Computed values

tetragonal CdZnTe₂(100) [zincblende (110)] on cubic CdSe(110) by r²SCAN+rVV10 -> work of separation 0.896 J/m2, shortest distance across the interface 2.62 Å, interface dipole barrier -0.156 eV